Calculated properties

| crystal | space group | functional | calculated band gap [eV] |
|---|---|---|---|
| Al1 Ga1 Nd2 O6 | R-3, No. 148 | PBEsol | 0.34 |